Calculated properties

According to r2SCAN + SOC, MoCr$_{2}$Pd$_{9}$ (P4/mmm) has an orbital moment per Mo atom (M ∥ c) of -0.017 Bohr magnetons, an orbital moment per Cr atom (M ∥ c) of 0.014 Bohr magnetons, a m$_{orb}$(Mo) for M ∥ a of -0.008 Bohr magnetons and a m$_{orb}$(Cr) for M ∥ a of 0.013 Bohr magnetons.
At the r2SCAN + SOC level, Co$_{3}$Pt (P4/mmm) shows an orbital moment per Pt atom (M ∥ c) of 0.066 Bohr magnetons and a m$_{orb}$(Pt) for M ∥ a of 0.096 Bohr magnetons.
At the r2SCAN + SOC level, Ni4RhPt (P4/mmm) shows an orbital moment per Rh atom (M ∥ c) of 0.065 Bohr magnetons, an orbital moment per Pt atom (M ∥ c) of 0.076 Bohr magnetons and a m$_{orb}$(Rh) for M ∥ a of 0.068 Bohr magnetons.
According to r2SCAN + SOC, MnAgZn$_{2}$ (P4/mmm) has an orbital moment per Mn atom (M ∥ c) of 0.006 Bohr magnetons and a m$_{orb}$(Mn) for M ∥ a of 0.008 Bohr magnetons.
According to r2SCAN + SOC, VFe4Rh (Cmmm) has an orbital moment per Rh atom (M ∥ c) of 0.054 Bohr magnetons and a Rh orbital moment for magnetization along the b axis of 0.046 Bohr magnetons.
At the r2SCAN + SOC level, V$_{4}$Cr$_{3}$Ru$_{2}$ (P$\bar{3}$m1) shows an orbital moment per Ru atom (M ∥ c) of 0.024 Bohr magnetons and a m$_{orb}$(Ru) for M ∥ a of 0.024 Bohr magnetons.
At the r2SCAN + SOC level, Rh$_{2}$NiSb (P4/mmm) shows an orbital moment per Rh atom (M ∥ c) of 0.006 Bohr magnetons, an orbital moment per Sb atom (M ∥ c) of 0.002 Bohr magnetons, a m$_{orb}$(Rh) for M ∥ a of 0.009 Bohr magnetons, a m$_{orb}$(Ni) for M ∥ a of 0.033 Bohr magnetons and a m$_{orb}$(Sb) for M ∥ a of 0.003 Bohr magnetons.
According to r2SCAN + SOC, CrMnB (C2/m) has a Cr orbital moment for magnetization along [0.43 0 1] of -0.005 Bohr magnetons, a Mn orbital moment for magnetization along [0.43 0 1] of 0.018 Bohr magnetons, a Cr orbital moment for magnetization along [1 0 0.23] of -0.007 Bohr magnetons and a Mn orbital moment for magnetization along [1 0 0.23] of 0.013 Bohr magnetons.